Calculated properties

Compound & Space group & System & Theory & Electronic DOS in a window of about ±0.4 eV centered on the Fermi energy [states/eV per atom] \\
\hline
MoRu2Ni & P4/mmm & Zn substituting for Ni, 1 in 8 & PBEsol & 0.878 \\